the reaction Ru(acac)3* + O* → Ru(acac)2* + CH3C(O)2CHC(CH3)O* on Ru(10-11) (acac: acetylacetonate) was studied in harmonic transition-state theory on rev-vdW-DF2 (remark: this method missed its lab check on barriers; close to its periodic image, so may depend on the cell's size; the barrier may be far too high, as the path may not begin at the reactant's lowest pose; only an estimate, as no saddle converged), where its log10 of the forward rate constant in s⁻¹ (200 °C, per site at unit coverages) equals -12.2, its log10 of the forward rate constant in s⁻¹ (300 °C, per site at unit coverages) equals -7.5, its log10 of the forward rate constant in s⁻¹ (400 °C, per site at unit coverages) equals -4.2 and its log10 of the backward rate constant in s⁻¹ (300 °C, per site at unit coverages) equals -5.2.

the dissociation of adsorbed Si(CH₃)₃(N(CH₃)₂) into adsorbed Si(CH₃)₃ and adsorbed N(CH₃)₂ on Mo(110) was studied in harmonic transition-state theory on optB88-vdW//rev-vdW-DF2 (remark: the same calculation in rev-vdW-DF2 missed its lab check on barriers; a lower path, on which other bonds change too, may exist; only an estimate, as no saddle converged), where its log10 of the forward rate constant in s⁻¹ (200 °C) equals 1.9, its log10 of the forward rate constant in s⁻¹ (300 °C) equals 3.7, its log10 of the forward rate constant in s⁻¹ (400 °C) equals 5.0, its log10 of the backward rate constant in s⁻¹ (300 °C, per site at unit coverages) equals -4.6 and its log10 of the reaction probability per collision from the gas (300 °C) equals -4.6.